Simulation summary

Task: estimate the r2SCAN meta-GGA result for Ca2Mg3Cu (R-3m, No. 166).
Answer: mass density 2.389 g cm⁻³, average nearest-neighbor distance 3.123 Å, a-axis lattice constant 6.020 Å, c 14.39 Å and average distance from the Cu site to its 6 nearest neighbors 2.962 Å